Computed values

1. clean TiN(100), reaction [C4H9S]* + Mo(NtBu)2(NMe2)2 → NMe2* + [C4H9S]Mo(NtBu)2(NMe2) (Mo(NtBu)2(NMe2)2 = bis(tert-butylimido)bis(dimethylamido)molybdenum) at a full inhibitor layer of butanethiol (bound by BuSH → C4H9S* + ½ H2; 5.6 per nm²), less one molecule per cell,, A = 1.78 nm², P = 10 Pa: transition-state theory on r2SCAN+rVV10 (remark: not checked against measurements; from a constrained structure, not a true saddle; its electronic state is in doubt; the reference layer relaxed to a lower form; with estimated vibrations) log10 of the prefactor of the reaction from the adsorbed state in s⁻¹ (250 °C) 8.6, log10 of the rate constant of the reaction from the adsorbed state in s⁻¹ (250 °C) -46.0